Within GGA-PBEsol, Hf4O (P-3m1) is found to have a calculated density of 13.58 g/cm³, an energy above the convex hull of competing phases of 128 meV/atom and an electronic DOS g(EF) of 0.70 per eV per atom.

As2Te5 (Fdd2, no. 43) was studied in r2SCAN+rVV10, where its calculated density equals 5.15 g/cm³, its energy above the convex hull of competing phases equals 113 meV/atom and its energy of cohesion equals 2.55 eV per atom.

RuNi2NbTa2B4 (Pmm2, no. 25) was studied in GGA-PBEsol, where its calculated density equals 11.29 g/cm³, its energy above the convex hull of competing phases equals 53 meV/atom and its electronic DOS g(EF) equals 0.54 per eV per atom.

SnMoO4 (Cmmm) was studied in r²SCAN, where its calculated density equals 6.52 g/cm³, its energy above the convex hull of competing phases equals 98 meV/atom and its energy of cohesion equals 5.27 eV per atom.

Within r²SCAN, delafossite ScAgO2 is found to have a calculated density of 5.57 g/cm³, an energy above the convex hull of competing phases of -31 meV/atom and an energy of cohesion of 5.63 eV per atom.

Ag3Cs2 (P-3m1, no. 164) was studied in GGA-PBEsol, where its calculated density equals 4.53 g/cm³, its energy above the convex hull of competing phases equals 40 meV/atom and its electronic DOS g(EF) equals 0.53 per eV per atom.

NaGeS2 (R-3m) was studied in r2SCAN+rVV10, where its calculated density equals 3.48 g/cm³, its energy above the convex hull of competing phases equals 160 meV/atom, its energy of cohesion equals 3.51 eV per atom and its electronic DOS g(EF) equals 0.48 per eV per atom.

zircon-type VCeO4 was studied in r2SCAN+U, where its calculated density equals 4.79 g/cm³ and its energy above the convex hull of competing phases equals -38 meV/atom. As measured, it has a density of 4730 kg/m³, or 4.73 g/cm³ (295 K).

Within r2SCAN+rVV10, Ta2SiTe4 (P-1, no. 2) is found to have a calculated density of 8.30 g/cm³, an energy above the convex hull of competing phases of -22 meV/atom and an energy of cohesion of 4.95 eV per atom.

WSc6O12 (R-3, no. 148) was studied in r²SCAN, where its calculated density equals 4.98 g/cm³, its energy above the convex hull of competing phases equals -10 meV/atom and its energy of cohesion equals 7.03 eV per atom.

LiSrFeAs2 (Cccm) was studied in r²SCAN, where its calculated density equals 4.78 g/cm³, its energy of cohesion equals 3.59 eV per atom and its electronic DOS g(EF) equals 0.023 per eV per atom.

CuPd4O5 (Cccm) was studied in r2SCAN+U, where its calculated density equals 7.79 g/cm³ and its electronic DOS g(EF) equals 0.066 per eV per atom.

Within r²SCAN, Ti2LiO3 (P4/mmm, no. 123) is found to have a calculated density of 3.86 g/cm³, an energy above the convex hull of competing phases of 191 meV/atom, an energy of cohesion of 5.90 eV per atom and an electronic DOS g(EF) of 0.26 per eV per atom.

Within r²SCAN, In2Sc2N (R-3m, no. 166) is found to have a calculated density of 5.83 g/cm³, an energy above the convex hull of competing phases of 105 meV/atom, an energy of cohesion of 4.58 eV per atom and an electronic DOS g(EF) of 0.57 per eV per atom.

Sr2(NO3)(OH)3 (P-62m) was studied in r²SCAN, where its calculated density equals 3.57 g/cm³, its energy above the convex hull of competing phases equals -21 meV/atom and its energy of cohesion equals 4.40 eV per atom.

Y2AgBiAl2Ti2O12 (P1) was studied in MS2, where its calculated density equals 6.40 g/cm³.